{"compound": "O vacancy with added N near the Al2O3/Al0.25Ga0.75N(0001) interface", "system": "1.1 Å into the amorphous Al2O3 from interface 2, the N face, (000-1), of Al0.25Ga0.75N against Al2O3", "method": "hybrid DFT (HSE06)", "remark": "one site in one model", "net spin moment (charge state -1) [μB]": 0.00, "length of the N atom's shortest bond, to Al (charge state -1) [Å]": 1.754, "intrinsic atomic orbital (IAO) charge of the N atom (charge state -1) [e]": -1.16}
{"compound": "bare Mo(110)", "system": "ordered monolayer of the thiol C11H25NS (R-SH → RS* + ½ H2, R = 11-aminoundecyl)", "method": "optB88-vdW on rev-vdW-DF2 geometries", "remark": "not checked against measurements; a small difference, which magnifies errors", "reaction energy per added molecule (on going from 3.58 to 4.09 per nm², negative if favourable) [eV]": -3.4, "reaction energy per added molecule (on going from 4.09 to 4.77 per nm², negative if favourable) [eV]": -3.6}
{"compound": "SiH(NMe2)3 adsorbed on Si(100)-(2×1), with one F on each dimer atom", "system": "coverage 0.85 per nm², intact", "method": "r²SCAN+rVV10", "net Bader charge on the adsorbate [e]": 0.13, "vacuum level shift on adsorption [eV]": -0.63}
{"compound": "clean W(110) surface", "system": "F atom (in CF; bonded to C) of reacted CF2 (split into CF (on W) and F (on W)), coverage 0.88 per nm²", "method": "r²SCAN on r²SCAN+rVV10 geometries", "remark": "other products may be lower", "Bader charge of F (ground state) [e]": -0.66, "Bader charge of F (with the core hole, counting its charge) [e]": 0.00, "adsorbate's gain of Bader electrons with the core hole (which overstates the charge transfer)": 0.78}
{"compound": "ordered Hf0.5Zr0.5O2", "space_group": "Pc", "system": "La incorporated on the Hf sublattice paired with N incorporated on the O sublattice, polar orthorhombic phase, Hf and Zr in alternate (001) planes, charge +2, at a 4-fold site of O, C1 symmetry, local vibrational mode: the 2nd highest of 2", "method": "DFT (r2SCAN)", "remark": "its lab check passed, but had no case like this; may lie within the host's longitudinal optical band", "isotope shift of the harmonic wavenumber (¹⁵N in place of ¹⁴N at the defect's N) [cm-1]": -3.5, "isotope shift of the harmonic wavenumber (¹⁸O in place of ¹⁶O at a nearby O) [cm-1]": -3.5}
{"compound": "(101) surface of α-cristobalite SiO2 with 4.9 Q³ silanols per nm²", "system": "reaction O-Al(OH)(OiPr)* + H2O → O-Al(OH)2* + iPrOH (co-reactant's ligand exchange; following O-H* + AlMe2(OiPr) → O-AlMe(OiPr)* + CH4 and then O-AlMe(OiPr)* + H2O → O-Al(OH)(OiPr)* + CH4; the grafted Al is bonded to one O and one OH of the surface), 1.63 nm² cell", "method": "HSE06-D3(BJ)//r²SCAN+rVV10", "remark": "not checked against measurements", "adsorption energy before reaction (negative if bound) [eV]": -0.97, "reaction energy (from the separated reactants to the separated products) [eV]": 0.18, "reaction energy (from the separated reactants to the adsorbed products, before desorption) [eV]": -0.76, "desorption energy of the gaseous product [eV]": 0.95}
{"compound": "a single Mg adatom on bare NiAl(110)", "method": "transition-state theory on r²SCAN+rVV10", "remark": "this method missed its lab check on barriers", "rate per path of hopping in the second easiest direction (25 °C) [s⁻¹]": 670, "rate per path of hopping in the second easiest direction (100 °C) [s⁻¹]": 60000, "rate per path of hopping in the second easiest direction (250 °C) [s⁻¹]": 1e+07, "rate per path of hopping in the second easiest direction (400 °C) [s⁻¹]": 1.8e+08}
{"compound": "Si-N cleavage reaction in the SiN_x wet etch by aqueous HF (model cluster SiF3-NHSiH3)", "system": "no further explicit waters, etchant at 1 mol/L, associative path", "method": "ωB97M-V/SMD//B3LYP-D4", "remark": "this method missed its lab check; ωB97M-V's Si-N barriers are far below those from measured etch rates", "gas-phase electronic part of the Gibbs energy barrier at 25 °C [kJ/mol]": 80.8, "continuum solvation part of the Gibbs energy barrier at 25 °C [kJ/mol]": -34.6, "zero-point part of the Gibbs energy barrier at 25 °C [kJ/mol]": 5.3, "thermal enthalpy part of the Gibbs energy barrier at 25 °C [kJ/mol]": -3.2, "entropic (-TΔS) part of the Gibbs energy barrier at 25 °C [kJ/mol]": 34.0}
{"compound": "clean (-111)-oriented monoclinic HfO2 surface", "system": "Si atom (in Cl3Si; bonded to 3 Cl, and to Hf of the surface) of the adsorbed product of the step SiCl3* → SiCl2* + Cl* (earlier: Si2Cl6 dissociates at its bond to SiCl3; SiCl3 = trichlorosilyl), coverage 0.76 per nm²", "method": "r²SCAN ΔSCF on r²SCAN+rVV10 geometries", "remark": "not checked against measurements; the product may have lower forms", "core-level Si 2p3/2 binding-energy shift (relative to Si bonded to 3 Cl and Si in gaseous Si2Cl6) [eV]": -2.38, "initial-state part of the Si 2p3/2 shift (relative to Si bonded to 3 Cl and Si in gaseous Si2Cl6) [eV]": -1.33, "final-state (screening) part of the Si 2p3/2 shift (relative to Si bonded to 3 Cl and Si in gaseous Si2Cl6) [eV]": -1.05}
{"compound": "ZB gallium arsenide", "system": "Sb incorporated on the Ga sublattice, net spin 0 μB at charge +2 and 1 μB at charge +1", "method": "DD-r²SCAN", "mass-weighted displacement ΔQ between the charge states (+2/+1) [amu^½ Å]": 2.03, "largest displacement of an atom between the charge states (+2/+1) [Å]": 0.10}
{"compound": "R3m phase of InGaZnO4 with zirconium impurities occupying 4% of the indium lattice sites (4.9×10²⁰ per cm³)", "system": "crystal with Ga and Zn in separate layers, periodic array of neutral dopants, at the undoped r2SCAN lattice, no spin-orbit coupling", "method": "LAK on r²SCAN geometries", "remark": "the same calculation in HSE06 missed its lab check", "computed change in the band gap on doping (between the host-like band edges) [eV]": 0.031}
{"compound": "amorphous InGaZnO4 with 6.9 OH per nm²", "system": "reaction O-H* + O-WCl4* → (O)2WCl3* + HCl (later ligand exchange; following O-H* + WCl5 → O-WCl4* + HCl; the grafted W is bonded to one O and one OH of the surface), 1.16 nm² cell", "method": "rev-vdW-DF2//r²SCAN+rVV10", "remark": "not checked against measurements; charge probably enters the slab's conduction band, so it's sensitive to the k-mesh and method; may be largely strain; one patch of a glass that a learned potential made; other bonds change too; the initial surface has a lower form; the reference surface relaxed to a lower form; the starting fragment isn't quite the equation's", "reaction energy (to the separated products) [eV]": 0.19}
{"compound": "polar orthorhombic (Pca21) ZrO2 with Mg on 6.25% of the cation sites and W on 6.25% of the cation sites", "system": "stress-free, one quasi-random Zr28Mg2W2O64 cell, uniform polarization reversal with the polar and spacer layers swapping roles", "method": "r²SCAN+rVV10", "remark": "not checked against measurements", "energy of the reversed state relative to the start, with the dopants left in place [meV per formula unit]": 4.6, "spontaneous polarization (half the charge switched along c) [μC/cm²]": 52.5}
{"compound": "Ag", "space_group": "Fm-3m", "system": "in tension along [100], other stresses relaxed", "method": "DFT (r2SCAN)", "remark": "past the first instability in r2SCAN", "shortest Ag-Ag distance (among the unstrained crystal's neighbours, at the highest stress) [Å]": 2.71, "longest Ag-Ag distance (among the unstrained crystal's neighbours, at the highest stress) [Å]": 3.37}
{"compound": "amorphous In-Ga-Zn oxide (In:Ga:Zn = 2:1:3)", "system": "O atom (of a hydroxyl; neighbours Zn at 2.00 Å (which has 4 O), In at 2.16 Å (6 O), In at 2.29 Å (5 O); H at 1.010 Å; 1.01 Å from the defect) at interstitial H (charge -1; as a hydroxyl; nearest metals Zn at 2.5 Å, Zn at 2.6 Å, Zn at 2.6 Å, Ga at 2.7 Å and In at 2.7 Å)", "method": "HSE06 on r²SCAN geometries", "remark": "such values missed their lab check; a learned potential made the glass; it may ionize in a larger cell; metals trap two of the electrons, and in HSE06 such forms are almost never as stable as charge +1", "quadrupole coupling C_Q of ¹⁷O [MHz]": -3.48, "field-gradient asymmetry η": 0.18}
{"compound": "wurtzite aluminum nitride", "space_group": "P6_3mc", "system": "Li incorporated on the Al sublattice paired with O incorporated on the N sublattice, charge 0, spin 1/2, about Cs symmetry, nucleus: N with 4 Al at 1.89 to 1.91 Å, 2.89 Å from the atom with the most spin, mean of 2 alike", "method": "hybrid DFT (HSE06)", "isotropic ¹⁴N hyperfine coupling a [MHz]": 3.45, "axial ¹⁴N hyperfine coupling b (A∥ = a + 2b) [MHz]": 2.53, "quadrupole coupling eQVzz/h of ¹⁴N [MHz]": 0.22, "field-gradient asymmetry η": 0.40, "net spin on the atom (in its Voronoi cell) [electrons]": 0.043, "net s spin on the atom (in its PAW sphere) [electrons]": 0.002}